Within DFT-PBEsol, the (100) surface plane of Au₂Zn₃ (Fdd2, no. 43) (6.9 Å thick layer) is found to have an E_surf of 0.83 J m-2.
The (112̄0) surface plane of La₂YSc (R3m, no. 160) (5.3 Å thick layer) was studied in DFT (r2SCAN), where its E_surf equals 0.95 J m-2.
The (112̄0) surface plane of BaPdZnAl (R3m, no. 160) (10.9 Å thick layer) was studied in r2SCAN+SOC, where its E_surf equals 0.83 J m-2.
The (010) surface of Ba3LaO4 (Pmn21) (7.6 Å film) was studied in DFT (r2SCAN), where its E_surf equals 0.26 J m-2.
The (100) surface plane of Sr₂Pd (I4/mcm, no. 140) (3.7 Å thick layer) was studied in PET-MAD-S 1.6 (machine-learned potential), where its E_surf equals 0.60 J m-2.
Within MS0, the (11-20) surface of MgBeZnTe3 (P3m1) (4.2 Å film) (remark: doubtful: it includes the strain energy of another functional's geometry) is found to have an E_surf of 0.25 J m-2.
The (101̄0) surface plane of Ti₂CSb (P6₃/mmc, no. 194) (5.6 Å thick layer) was studied in r2SCAN+SOC (remark: doubtful: it includes the strain energy of another functional's geometry), where its E_surf equals 2.19 J m-2.
The (010) surface plane of CdHg₂Te₃ (Cc, no. 9) (6.9 Å thick layer) was studied in MACE-MPA-0 (machine-learned potential), where its E_surf equals 0.14 J m-2.
The (110) surface of TiCrIrZn (F-43m) (4.3 Å film) was studied in MACE-MPA-0 (machine-learned potential), where its E_surf equals 1.67 J m-2.
Within AM05, the (112̄0) surface plane of Sr₂NiCuP₂ (P6̄m2, no. 187) (7.9 Å thick layer) (remark: doubtful: it includes the strain energy of another functional's geometry) is found to have an E_surf of 1.16 J m-2.
The (010) surface of BiAlTe3 (P21/m) (16.6 Å film) was studied in DFT (r2SCAN) (remark: doubtful: it includes the strain energy of another functional's geometry), where its E_surf equals 0.14 J m-2.
Within HISS, the (010) surface plane of CuFe₂S₃ (Pnma, no. 62) (14.4 Å thick layer) (remark: doubtful: it includes the strain energy of another functional's geometry) is found to have an E_surf of 0.11 J m-2.
The (010) surface plane of CdZn₄S₂Te₃ (Cm, no. 8) (8.3 Å thick layer) was studied in Stillinger-Weber (force field), where its E_surf equals 0.80 J m-2.
The (0001) surface plane of CaMg₃Cu₃ (P6₃/m, no. 176) (8.4 Å thick layer) was studied in DFT-PBEsol, where its E_surf equals 0.89 J m-2.
Within PET-OMAD-S (machine-learned potential), the (100) surface plane of SrCa₂Zn₂ (I4/mmm, no. 139) (7.4 Å thick layer) is found to have an E_surf of 0.42 J m-2.
Within PET-OMAD-S (machine-learned potential), the (100) surface of PbTe3 (P4/nmm) (6.7 Å film) is found to have an E_surf of 0.35 J m-2.
Within hybrid DFT (HSE06), the (100) surface plane of CrRu₂ (C2/m, no. 12) (18.5 Å thick layer) (remark: doubtful: it includes the strain energy of another functional's geometry) is found to have an E_surf of 2.91 J m-2.
Within DFT-PBEsol, the (110) surface plane of RhPtPd₂Ga₂ (Pmc2₁, no. 26) (10.8 Å thick layer) is found to have an E_surf of 1.96 J m-2.
Within HISS, the (110) surface plane of Sn₂Zr₃Se₈ (C2/m, no. 12) (20.0 Å thick layer) (remark: doubtful: it includes the strain energy of another functional's geometry) is found to have an E_surf of 0.38 J m-2.
Within DFT (LDA), the (0001) surface of MgNi2Cu3 (R-3m) (6.3 Å film) (remark: doubtful: it includes the strain energy of another functional's geometry) is found to have an E_surf of 1.78 J m-2.
The (101) surface of Rb2TeBr4I2 (I4/m) (19.1 Å film) was studied in BEEF-vdW (remark: doubtful: it includes the strain energy of another functional's geometry), where its E_surf equals 0.11 J m-2.
Within DFT (r2SCAN), the (101̄1) surface plane of In₈GaSn₆ (R3̄, no. 148) (13.6 Å thick layer) (remark: doubtful: it includes the strain energy of another functional's geometry) is found to have an E_surf of 0.28 J m-2.
Within DFT (r2SCAN), the (110) surface plane of Sr₂Zn₃ (Cmce, no. 64) (9.9 Å thick layer) is found to have an E_surf of 0.60 J m-2.
The (11-20) surface of MgSnF6 (R-3) (8.0 Å film) was studied in hybrid DFT (HSE06), where its E_surf equals 0.73 J m-2.